Be (P63/mmc), +1.6% biaxial strain in the (0001) plane, other dimensions held; DFT (PBEsol) (remark: doubtful); E(ε) − E(0): 4.185 meV atom⁻¹
tantalum pentoxide (Cmmm), +2% (100) biaxial strain; DFT (PBEsol); E(ε) − E(0): 16.13 meV atom⁻¹; mean in-plane stress (negative in compression): 9.242 GPa
Ag₂InGaTe₄ (Fmm2), +3.6% [010] uniaxial strain; PET-OMAD-S (machine-learned potential); E(ε) − E(0): 5.508 meV atom⁻¹; longitudinal stress in uniaxial tension (+) or compression (−): 1.441 GPa
ordered Cd₀.₂₅Zn₀.₇₅O (Amm2), (001)-plane biaxial strain: +1%, cell clamped out of plane; PET-OMAD-S (machine-learned potential); E(ε) − E(0): 2.122 meV atom⁻¹; mean in-plane stress (negative in compression): 2.589 GPa
magnesium oxide (Fm3̄m), +3% (001) biaxial strain; CHGNet 0.3.0 (machine-learned potential); E(ε) − E(0): 12.23 meV atom⁻¹; mean in-plane stress (negative in compression): 6.550 GPa
Ni₃PSn₂Cl (R3m), +1% [112̄0] uniaxial strain; PET-OMat-S (machine-learned potential); E(ε) − E(0): 0.354 meV atom⁻¹; longitudinal stress in uniaxial tension (+) or compression (−): 0.664 GPa
Sc₆GaN₇ (Immm), -1% (001) biaxial strain; SevenNet-l3i5 (machine-learned potential); E(ε) − E(0): 3.033 meV atom⁻¹; mean in-plane stress (negative in compression): -4.348 GPa
PdPt3 (Pm-3m), +3.6% shear strain between [110] and [001]; EAM (force field); E(ε) − E(0): 4.931 meV atom⁻¹; shearing stress (τ): 2.908 GPa
SnGe₂Se₃ (Cm), strained +3% in shear between [001] and [010]; DFT (PBE); E(ε) − E(0): 0.783 meV atom⁻¹; shearing stress (τ): 0.310 GPa
HfZrTi2O8 (C222), +2% uniaxial strain along [010], other dimensions held; DFT (PBEsol); E(ε) − E(0): 3.081 meV atom⁻¹; longitudinal stress in uniaxial tension (+) or compression (−): 4.234 GPa
GeSi₅ (C2/m), -1.5% [001] uniaxial strain; DFT (PBE); E(ε) − E(0): 2.877 meV atom⁻¹; longitudinal stress in uniaxial tension (+) or compression (−): -2.957 GPa
ordered MoS₁.₇₅Se₀.₂₅ (P3m1), (0001)-plane biaxial strain: -4.5%, cell clamped out of plane; PBE+D3(BJ); E(ε) − E(0): 69.43 meV atom⁻¹; mean in-plane stress (negative in compression): -15.17 GPa
ordered Sb₂Se₀.₅Te₂.₅ (R3̄m), -2.25% (001) biaxial strain; PET-OMat-S+D3(BJ) (machine-learned potential); E(ε) − E(0): 2.631 meV atom⁻¹; mean in-plane stress (negative in compression): -0.828 GPa
ordered InTe₀.₅S₀.₅ (Fmmm), (001)-plane biaxial strain: +1.6%, cell clamped out of plane; r2SCAN meta-GGA; E(ε) − E(0): 2.927 meV atom⁻¹; mean in-plane stress (negative in compression): 0.988 GPa
yttrium dialuminide (Fd3̄m), -1% (001) biaxial strain; PET-MAD-S 1.6 (machine-learned potential); E(ε) − E(0): 2.334 meV atom⁻¹; mean in-plane stress (negative in compression): -1.850 GPa
BaAu₄Bi₂ (R3̄m), -1% (0001) biaxial strain; PET-MAD-S 1.6 (machine-learned potential); E(ε) − E(0): 1.747 meV atom⁻¹; mean in-plane stress (negative in compression): -1.016 GPa